Calculated properties

Compound & Case & Functional & Remark & Phonon thermal conductivity at 300 K with defect-induced force-constant changes but no mass difference [W/m-K] \\
\hline
α-Al$_2$O$_3$ & substitutional iron impurity at the aluminum site, defect conc. 1E20/cm3, q = +1, 2 unpaired e⁻, directional avg., excl. free-carrier scattering & HSE06 (partly with r2SCAN force constants) + T-matrix and Boltzmann transport & the same calculation in r2SCAN missed its lab check on dopants that give free carriers; the defect's scattering is probably a little low; leaves out scattering by the defect's spin or reorientation; the change in the bonds probably reaches beyond the atoms calculated & 34.4 \\